Computed values

palladium indium telluride Pd8InTe2 [C2/m] by r2SCAN => absorptive part ε_2 of the interband dielectric function averaged from 800 to 2500 nm 39
RbTlS [Pnma] by r2SCAN+rVV10 => per-atom electron population of the occupied Rb(4p) states 6.0, band center ε_4p − E_VBM of occupied Rb states -11.23 eV, per-atom electron population of the occupied Tl(6s) states 1.7, band center ε_6s − E_VBM of occupied Tl states -4.74 eV, per-atom electron population of the occupied Tl(6p) states 1.3, per-atom electron population of the occupied S(3p) states 4.9
CsTlZnBr4 [P21/m] by r2SCAN+rVV10 => electric field gradient V_zz at Zn 0.92 ×10²¹ V/m², (V_xx − V_yy)/V_zz at the Zn site 0.34, abs(C_Q) for Zn 2.71 MHz, maximum zinc nuclear quadrupole resonance (NQR) frequency 0.796 MHz
HfPd12Al3 intermetallic [P4/mmm] by r2SCAN => bare conduction-electron plasma energy E_p 3.79 eV, lowest of the three principal unscreened plasma energies 2.81 eV, solar energy absorption of an opaque layer 41 %, T_lum (film thickness 10 nm) 13 %, width of the hyperbolic region 0.00 eV, absorptive part ε_2 of the interband dielectric function averaged from 800 to 2500 nm 30
strontium tin selenide SrSn4Se8 [R-3m], 119Sn Mössbauer parameters by r2SCAN+rVV10 => mean IS (vs. CaSnO3 or SnO2) 2.07 mm/s
LiCr(PO4)(OH) [P-1] by r2SCAN+U => ⟨q_Bader⟩(Li) 0.91 e, ⟨q_Bader⟩(Cr) 1.97 e, ⟨q_Bader⟩(H) 0.61 e, ⟨q_Bader⟩(P) 3.89 e, ⟨q_Bader⟩(O) -1.48 e
Ba2MgAg4Zn3 intermetallic [P-4m2] by r2SCAN => interband ε_2 at 0.5 eV 75, interband ε_2 at 0.75 eV 47, interband ε_2 at 1 eV 34, interband ε_2 at 1.25 eV 27, interband ε_2 at 1.5 eV 22, interband ε_2 at 2 eV 14
LaPtAl3 intermetallic [Pnma] by r2SCAN => interband ε_2 at 3 eV 13, interband ε_2 at 5 eV 9.4
cesium lead zinc sulfide Cs2PbZn2S4 [C2/m] by HSE06 => calculated minimum vertical gap between the valence and conduction bands 2.60 eV, calculated band-gap energy (incl. SOC) 2.11 eV, calculated minimum vertical band gap in the presence of SOC 2.39 eV
NbFe4Ga intermetallic [F-43m] by r2SCAN => stiffness coefficient c11 249 GPa, stiffness coefficient c12 114 GPa, stiffness coefficient c44 104 GPa
scandium bismuth antimonide Sc6Bi5Sb [C2/m] by r2SCAN+rVV10 => reflectance (λ = 450 nm) 47 %, reflectance (λ = 550 nm) 46 %, reflectance (λ = 633 nm) 47 %, reflectance (λ = 650 nm) 47 %
SrZnOS [Pbca] by r2SCAN => abs(C_Q) for Zn 17.5 MHz, maximum zinc nuclear quadrupole resonance (NQR) frequency 5.11 MHz, electric field gradient V_zz at O 6.60 ×10²¹ V/m², (V_xx − V_yy)/V_zz at the O site 0.63, abs(C_Q) for O 4.09 MHz, maximum oxygen nuclear quadrupole resonance (NQR) frequency 1.15 MHz
Ta5Nb6W [Immm] by r2SCAN => width of the hyperbolic region 0.00 eV, absorptive part ε_2 of the interband dielectric function averaged from 800 to 2500 nm 15
FrClO4 [P42/nmc] by r2SCAN + SOC => valence-band spin splitting 0.00 meV, valence-band spin-splitting strength α_v 0.00 eV Å, spin splitting of the conduction band 0.00 meV, coefficient α of the linear-in-k spin splitting in the conduction band 0.00 eV Å
radium indium niobium oxide Ra2InNbO6 [Fm-3m] by r2SCAN => maximum oxygen nuclear quadrupole resonance (NQR) frequency 0.799 MHz
CeMgPd intermetallic [P-62m] by r2SCAN => worst-axis ρ_0λ 23.7 ×10⁻¹⁶ Ω m², transport spin polarisation -9 %
lanthanum gold gallium germanide La2Au4Ga3Ge [P-4m2] by r2SCAN (remark: metallic, and in good metals electrons carry most of the heat) => ratio of bulk modulus to shear modulus 3.15, speed of sound (longitudinal) 3.67 km s⁻¹, v_t 1.73 km s⁻¹, average elastic wave velocity v_m 1.95 km s⁻¹, Debye temperature 211 K, κ_ph,min 0.52 W/mK
C8H24O12Si8 [R-3] by r2SCAN+rVV10 => per-atom electron population of the occupied H(1s) states 0.8, band center ε_1s − E_VBM of occupied H states -4.86 eV, per-atom electron population of the occupied Si(3p) states 1.1, band center ε_3p − E_VBM of occupied Si states -4.39 eV, per-atom electron population of the occupied C(2p) states 3.7, band center ε_2p − E_VBM of occupied C states -2.42 eV
C11H8AuCl2N [Cc] by r2SCAN+rVV10 => m*_DOS (electrons) 5.5 m_e, effective conduction band density of states (300 K) 3.2e+20 cm⁻³, gap to the next-higher conduction band 0.00 eV, m_h* 8.5 m_e, density of states effective mass of holes 8.7 m_e, effective density of states for holes at room temperature 6.4e+20 cm⁻³
SrCaSiO4 [P2_1/m] by r2SCAN => energy separation between the two highest valence bands 0.26 eV
Y3NiIr intermetallic [C2/m] by r2SCAN => Re(ε) at 633 nm -0.23, imaginary part of the dielectric function at 633 nm 18
yttrium palladium zinc germanide Y2Pd3ZnGe4 [P-4m2] by r2SCAN => bulk modulus 115 GPa
sodium indium fluoride Na2InF5 [Cmcm] by r2SCAN => electron effective mass m_e* along the a direction 0.62 m_e, effective mass of electrons along the crystallographic c axis 0.65 m_e, electron m* (∥ b) 0.74 m_e
d-type KCuF3 by r2SCAN => total magnetic moment per atom 0.0 μ_B/atom